Crystal	System	Method	Remark	Result
clean NiAl(110)	S atom (in OS; bonded to O, and to Ni and Al of the surface) of reacted SOCl2 (split into OS (on Al and Ni) and 2 × Cl (on Al and Ni)), surface coverage 1.08 nm⁻²	r2SCAN+rVV10	other products may be lower	S-O bond distance 1.65 Å; d(S–Ni_surf) 2.17 Å; d(S–Al_surf) 2.35 Å; z coordinate relative to the highest non-hydrogen atom of the slab without adsorbate 1.7 Å
clean (0001) surface of ruthenium	S atom (in CH3O2S; bonded to 2 O and C, and to Ru of the surface) of reacted MeSO3H (split into CH3O2S (on Ru) and OH (on Ru)), surface coverage 0.99 nm⁻²	r2SCAN+rVV10	other products may be lower	S-O bond distance 1.52 Å; S-C bond distance 1.78 Å; d(S–Ru_surf) 2.26 Å; z coordinate relative to the highest non-hydrogen atom of the slab without adsorbate 2.1 Å
clean (111) surface of copper	S atom (in O2S; bonded to 2 O) of reacted SO2Cl2 (split into O2S (on Cu) and 2 × Cl (on Cu)), surface coverage 1.14 nm⁻²	r2SCAN+rVV10	other products may be lower	S-O bond distance 1.50 Å; z coordinate relative to the highest non-hydrogen atom of the slab without adsorbate 2.9 Å
amorphous SiO$_2$ with a surface OH density of 4.1 nm⁻²	S atom (bonded to O and Si of the surface) of adsorbed atomic S, surface coverage 0.69 nm⁻²	r2SCAN+rVV10	one small patch, and a learned potential made the glass; the surface is metastable, as it has a lower form; a bond of the surface opens	d(S–O_surf) 1.69 Å; d(S–Si_surf) 2.15 Å; z coordinate relative to the highest non-hydrogen atom of the slab without adsorbate -0.9 Å
Ir(111) slab with a p(2×2) array of O adatoms in threefold fcc positions (¼ monolayer)	S atom (bonded to 2 O, and to O of the surface) of intact adsorbed SO2, surface coverage 0.98 nm⁻²	r2SCAN+rVV10	a bond of the surface opens	S-O bond distance 1.54 Å; d(S–O_surf) 1.54 Å; z coordinate relative to the highest non-hydrogen atom of the slab without adsorbate 1.4 Å